{"compound": "Cs2NiTeO6", "space_group": "P-3m1", "method": "PBEsol", "εs": 9.9}
{"compound": "TaMo6", "space_group": "R-3m, no. 166", "method": "mBEEF", "remark": "doubtful: it includes the strain energy of another functional's geometry", "structural energy difference relative to the I4/mmm form [meV per atom]": -0.51}